Calculated properties

Formula & Symmetry & Case & Theory & Work function [eV] \\
\hline
(100)-oriented Ir$_{2}$Co surface & C2/m & t$_{film}$ = 4.7 Å & PBEsol+SOC & 5.23 \\
(100)-oriented BaAuIn$_{2}$Ge surface & I4mm & t$_{film}$ = 7.0 Å & r²SCAN+SOC & 3.67 \\
(10-10)-oriented ZrTiSn surface & P-62m & t$_{film}$ = 19.3 Å & MS1 & 3.70 \\
(10-10)-oriented Y$_{3}$PtGa$_{3}$Sn$_{2}$ surface & P-62m & t$_{film}$ = 18.8 Å & GGA-PBEsol & 3.32 \\
(100)-oriented ScPd$_{2}$Cu surface & I4/mmm & t$_{film}$ = 6.0 Å & GGA-PBEsol & 4.12 \\
IrCo4Ag3 & P3m1 & (11-20) surface, 5.3 Å film & r²SCAN & 4.44 \\
(100)-oriented Ir$_{3}$RhAl$_{4}$ surface & I4/mmm & t$_{film}$ = 6.3 Å & HSE06 & 4.99 \\
Ca$_{2}$Ir$_{2}$In & - & (100)-oriented slab, ~10 Å thick, indexed on the ordered crystal's axes, outermost Ca replaced by Y & r²SCAN & 3.29 \\
CaLa2Zn & P4mm & (110) surface, 5.2 Å film & r²SCAN+SOC & 2.78 \\
(110)-oriented Ta$_{5}$Mo$_{4}$Ni surface & P4/mmm & t$_{film}$ = 9.0 Å & r²SCAN & 4.69 \\
(11-20)-oriented Ti$_{4}$GaGeN$_{2}$ surface & P-6m2 & t$_{film}$ = 7.5 Å & LDA & 3.51 \\
(11-20)-oriented Ru$_{2}$PtNi surface & R3m & t$_{film}$ = 4.0 Å & r²SCAN & 4.68 \\
Ta$_{3}$WSe$_{8}$ & Cm & 2D form, number of layers: 1 & r²SCAN & 5.45 \\
(11-20)-oriented MgZnGa surface & P-6m2 & t$_{film}$ = 13.0 Å & r²SCAN+D3(BJ) & 4.23 \\
Rh$_{2}$In$_{3}$ & - & (0001)-oriented slab, with a thickness of about 11 Å & WC & 4.39 \\
(0001)-oriented Cu$_{2}$Sn$_{3}$ surface & R-3c & t$_{film}$ = 7.9 Å & BEEF-vdW & 4.19 \\
(10-10)-oriented FePt$_{5}$ surface & P-62m & t$_{film}$ = 4.1 Å & HSE03 & 4.95 \\
LaNiGa & P63/mmc & (11-20) surface, 8.5 Å film & MS0 & 3.52 \\
ScPtAgIn & - & (110)-oriented slab, ca. 12 Å thick, outermost silver exchanged for mercury & MS0 & 4.27 \\
(001)-oriented TiTa$_{2}$Ge$_{6}$ surface & C222 & t$_{film}$ = 20.2 Å & r²SCAN & 4.33 \\
(100)-oriented Mn$_{4}$Co$_{3}$Ni surface & I4/mmm & t$_{film}$ = 10.0 Å & HSE06 & 4.04 \\
(100)-oriented Hf$_{2}$IrSi$_{2}$ surface & P4/mbm & t$_{film}$ = 9.3 Å & r²SCAN+SOC & 4.01 \\
(010)-oriented YZr$_{5}$N$_{6}$ surface & C2/m & t$_{film}$ = 9.7 Å & r²SCAN+SOC & 2.62 \\
CuSn$_{2}$ & - & (001)-oriented slab, ca. 12 Å thick, outermost tin exchanged for indium & HSE06 & 4.24 \\